Calculated properties

## stishovite (SiO2) in P42/mnm, (100) facet, 6.4 Å film
DFT (LDA) results
E_vac − E_CBM: 4.3 eV
experimental value: SiO2 (amorphous): electron affinity 0.9 eV (298 K)

## beta-Si3N4(0001) surface, 4.4 Å film
optB88-vdW results
E_vac − E_CBM: 4.8 eV
experimental value: Si3N4 (amorphous): electron affinity 2.1 eV

## GeSi2N4(010) surface in P21/m, 4.4 Å film
HSE06@PBE results
E_vac − E_CBM: 4.8 eV

## orthorhombic LaScO3 in Pnma, (001) surface, 11.3 Å film
DFT-PBE results
E_vac − E_CBM: 1.7 eV

## TaNbO5(010) surface in P21/m, 5.7 Å film
DFT (r2SCAN) results
E_vac − E_CBM: 3.8 eV

## ordered Mg0.5Zn0.5O, (001)-oriented film, about 11 Å thick
hybrid DFT (HSE06) results
E_vac − E_CBM: 2.5 eV

## ordered MoS0.5Se1.5 in P2/m, nanosheet, 1 layer
DFT-PBE results
remark: doubtful
E_vac − E_CBM: 3.6 eV

## GaTe, sheet
rSCAN results
E_vac − E_CBM: 3.8 eV

## t-HfO2(100) surface, 7.1 Å film
HSE06@PBE results
E_vac − E_CBM: 1.5 eV
experimental value: HfO2 (phase not stated): electron affinity 2.5 eV

## α-cristobalite-like CO2(001) surface in P41212, 9.9 Å film
DFT (r2SCAN) results
E_vac − E_CBM: 3.2 eV

## Li3Sb in P63/mmc, (11-20) surface, 6.8 Å film
PBE+D3 results
E_vac − E_CBM: 3.3 eV
experimental value: Li3Sb (hexagonal, P63/mmc): electron affinity 2.9 eV (n-type photocathode)

## In3GaSe3S in Cm, nanosheet, 2 layers
DFT (LDA) results
remark: doubtful
E_vac − E_CBM: 4.5 eV